Formula & Symmetry & Case & Method & Lowest Γ-point phonon frequency excluding acoustic modes (imaginary reported as negative) [cm^-1] & Mean clamped-ion dielectric constant & n_∞ (orientational average) & measured \\
\hline
Cl4Cs2O2U & C2/m, monoclinic & (010) plane strained biaxially by +4.5%, remaining dimensions unchanged & GGA-PBEsol & 17.94 & 2.781 & 1.667 & unstrained Cl4Cs2O2U (C2/m): refractive index 1.614 (at 589 nm, least principal value) \\